Calculations on the recoil ejection of OH from the surface of initially clean a-HfO2 carrying 0.8 HBr per square nanometre (1.19 nm² cell, 0 K, initial velocity along the outward normal given to the whole OH unit, which is anchored by 2 O-Hf bonds and whose O sits 1.17 Å below the top atom) with DFT-r2SCAN (remark: not checked against measurements; a learned potential made the glass) yield a neutral OH removal energy at frozen geometry of 6.54 eV.